Calculated properties

Crystal  System  Theory  Remark  Result
pristine TiN(100)  reaction Mo(CO)6 → Mo(CO)5* + CO*, 1.16 nm² surface unit cell  r²SCAN+rVV10  an unconfirmed saddle  net Bader charge of the reacting Ti atom at the TS 1.88 e; net Bader charge of the reacting Mo atom at the TS 1.40 e; net Bader charge of the reacting C atom at the TS 0.62 e
bare copper(111)  reaction Ru(tmm)(CO)3 → Ru(tmm)(CO)2* + CO* (Ru(tmm)(CO)3 = tricarbonyl(trimethylenemethane)ruthenium) at a full inhibitor layer of butanoic acid (bound by nPrCOOH → C4H7O2* + ½ H2; 6.1 per nm²), less one molecule per cell,, 1.48 nm² periodic slab, gas held at 10 Pa  transition-state theory on optB88-vdW//r²SCAN+rVV10  not checked against measurements; an unconfirmed saddle; the inhibitors move aside, over an unknown barrier; with estimated vibrations  log10 of the surface reaction rate constant relative to the adsorbed state, k in s⁻¹, T = 250 °C -11.5
OH-covered m-HfO₂(1̄11) (terminal hydroxyls: 2.3 nm⁻², bridging hydroxyls: 2.3 nm⁻²)  reaction [C4H9S]* + HfCl4 → Cl* + [C4H9S]HfCl3* at a full inhibitor layer of butanethiol (bound by BuSH + OH* → C4H9S* + H2O; 3.8 per nm²), 1.31 nm² surface unit cell  ωB97M-V//r²SCAN+rVV10  not checked against measurements; the top may be a constrained point on the way into the layer; the top of the way in, as none of the reaction's own was located  ETS − E(separated reactants) -0.52 eV
bare ruthenium(0001)  reaction [C8H17S]* + HfCl4 → Cl* + [C8H17S]HfCl3 at a full inhibitor layer of 1-octanethiol (bound by OctSH → C8H17S* + ½ H2; 5.7 per nm²), less one molecule per cell,, 1.57 nm² surface unit cell  optB88-vdW//r²SCAN+rVV10  not checked against measurements; the reference layer relaxed to a lower form  reaction energy including product desorption, relative to the separated reactants 2.61 eV
a-SiO₂ with an OH site density of 4.1 sites/nm²  reaction O-[C5H10F3Si]* + Ru(EtCp)2 → O-Ru(EtCp)* + [C5H10F3Si]EtCp (Ru(EtCp)2 = bis(ethylcyclopentadienyl)ruthenium) at a full inhibitor layer of (dimethylamino)dimethyl(3,3,3-trifluoropropyl)silane (bound by SiMe2(C2H4CF3)(NMe2) + H* → SiC5H10F3* + C2H7N; 2.1 per nm²), 1.45 nm² periodic slab, gas held at 10 Pa  transition-state theory on ωB97M-V//r²SCAN+rVV10  not checked against measurements; a higher saddle may lie on the way; one patch of a glass that a learned potential made; the slab has a lower form; with estimated vibrations  lg(r_net / s⁻¹) per site, competing pathways excluded, T = 150 °C -42.1; lg(r_net / s⁻¹) per site, competing pathways excluded, T = 250 °C -33.2; lg(r_net / s⁻¹) per site, competing pathways excluded, T = 350 °C -27.3
disordered RuO₂ layer on Ru(0001), with 3.8 OH per nm² (a model of ruthenium's native oxide)  reaction O-H* + AlMe3 → O-AlMe2* + CH4 (AlMe3 = trimethylaluminium), 1.57 nm² surface unit cell  optB88-vdW//r²SCAN+rVV10  r2SCAN+rVV10 missed its lab check on barriers; a higher saddle may lie on the way; its electronic state is in doubt; one patch of a glass that a learned potential made; the reference surface relaxed to a lower form  ETS − E(separated reactants) -1.59 eV
(110)-oriented silicon terminated with one hydrogen per topmost surface atom  reaction Si-H* + Ru(tmm)(CO)3 → Si-Ru(CO)3(tmm·H)* (Ru(tmm)(CO)3 = tricarbonyl(trimethylenemethane)ruthenium), 1.25 nm² surface unit cell  r²SCAN+rVV10  this method missed its lab check on barriers; from a constrained structure, not a true saddle  activation energy from the adsorbed state 1.67 eV; ETS − E(separated reactants) 1.29 eV
bare tungsten(110)  reaction [C4H9S]* + MoO2Br2 → Br* + [C4H9S]MoO2Br at a full inhibitor layer of butanethiol (bound by BuSH → C4H9S* + ½ H2; 6.1 per nm²), 1.48 nm² surface unit cell  optB88-vdW//r²SCAN+rVV10  not checked against measurements; from a constrained structure, not a true saddle; the top may be a constrained point on the way into the layer  ETS − E(separated reactants) 2.44 eV
amorphous Si₃N₄, surface groups: 4.3 NH₂/nm² + 4.3 NH/nm²  reaction N-H* + Ni(dmap)2 → N-Ni(dmap)* + Hdmap (Ni(dmap)2 = bis(1-dimethylamino-2-propoxo)nickel), 2.33 nm² surface unit cell  optB88-vdW//r²SCAN+rVV10  r2SCAN+rVV10 missed its lab check on barriers; a structure isn't fully relaxed; its edge-sharing tetrahedra may be unusually reactive; its electronic state is in doubt; one patch of a glass that a learned potential made; the slab has a lower form  ETS − E(separated reactants) -0.21 eV
pristine TiC(100)  tricarbonyl(trimethylenemethane)ruthenium adsorbed on a full inhibitor layer of butanethiol (bound by BuSH → C4H9S* + H*; 2.5 per nm²), 1.21 nm² surface unit cell  transition-state theory on rev-vdW-DF2//r²SCAN+rVV10  not checked against measurements; with estimated vibrations  log10 of the rate coefficient for molecular desorption in s⁻¹ at 150 °C 12.6
amorphous WO3 with 4.1 OH per nm² (a model of tungsten's native oxide), carrying the product of O-H* + Mo(cht)(CO)3 → O-Mo(CO)3(cht·H)*  reaction Mo(CO)3(cht·H)* + H2 → Mo(CO)2(cht·H)(H2)* + CO, 1.46 nm² periodic slab, gas held at 10 Pa  transition-state theory on rev-vdW-DF2//r²SCAN+rVV10  not checked against measurements; one patch of a glass that a learned potential made; the precursor's own reaction is doubtful; with estimated vibrations  log10 of the surface reaction rate constant relative to the adsorbed state, k in s⁻¹, T = 250 °C -2.3
amorphous MoO₃ slab with a surface OH density of 4.1 per nm², modeling the native oxide on molybdenum  reaction Ru(tmm)(CO)3 → Ru(tmm)(CO)2* + CO (Ru(tmm)(CO)3 = tricarbonyl(trimethylenemethane)ruthenium) at a full inhibitor layer of butylphosphonic acid (bound by BuPO3H2 + OH* → PC4H10O3* + H2O; 3.4 per nm²), less one molecule per cell,, 1.46 nm² periodic slab, gas held at 10 Pa  transition-state theory on r²SCAN+rVV10  not checked against measurements; a structure isn't fully relaxed; from a constrained structure, not a true saddle; one patch of a glass that a learned potential made; the reference layer relaxed to a lower form; with estimated vibrations  log10 of the prefactor of the reaction from the adsorbed state in s⁻¹ at 250 °C 14.0; log10 of the surface reaction rate constant relative to the adsorbed state, k in s⁻¹, T = 250 °C -8.2
bare cubic TaN(100), distorted  H2 adsorbed on a full inhibitor layer of acetic acid (bound by AcOH → C2H3O2* + ½ H2; 5.2 per nm²), 1.54 nm² cell  r²SCAN+rVV10  the ideal slab's distortion is peculiar to this cell  nearest-neighbor distance from the molecule's H to surface O 2.65 Å; net Bader charge of the adsorbed molecule 0.00 e